Computed values

Task: estimate the r2SCAN meta-GGA result for tetragonal ordered Sr0.5Ca0.5Pd (P4/mmm).
Answer: mean Bader charge (Sr) 1.28 e, mean Bader charge (Ca) 1.35 e and mean Bader charge (Pd) -1.32 e

Q: What does r2SCAN meta-GGA give for hexagonal SrHgRuO5 (P6_3/m)?
A: The mean Bader charge (Sr) is 1.69 e, the mean Bader charge (Hg) is 1.03 e, the mean Bader charge (Ru) is 2.18 e and the mean Bader charge (O) is -0.98 e.

Q: What does r2SCAN meta-GGA give for monoclinic Ba3LaIr2O9 (C2/c)?
A: The mean Bader charge (Ba) is 1.61 e, the mean Bader charge (La) is 2.07 e, the mean Bader charge (Ir) is 1.81 e and the mean Bader charge (O) is -1.17 e.

Task: estimate the r2SCAN meta-GGA result for cubic NbZn7 (Fm-3m).
Answer: mean Bader charge (Nb) 0.71 e and mean Bader charge (Zn) -0.10 e